{"compound": "Si2GeO6", "space_group": "C222", "method": "SevenNet-l3i5 (machine-learned potential)", "remark": "doubtful: the cell and its end members may not have kept one structure", "alloy formation enthalpy from the P6422 parent compounds SiO2 and GeO2 [meV atom⁻¹]": 4.504}